First-principles data

Crystal, Space group, Method, DOS within ~0.2 eV of EF [states/eV per atom], Average vF [10⁵ m/s]
gallium antimonide, No. 119, r²SCAN, 0.366, 12.62